When zinc-blende HgSe [#216] is calculated with r2SCAN+rVV10, the formation enthalpy is -0.23 eV atom⁻¹. Measurements on it find a formation enthalpy of -57 kJ/mol, or -0.295 eV/atom (α, 298.15 K, third-law evaluation, uncertainty 20, torsion-effusion vapour pressure).

We ran DFT (r2SCAN) on Fe2Al [#164] and found that its formation enthalpy is -0.23 eV atom⁻¹.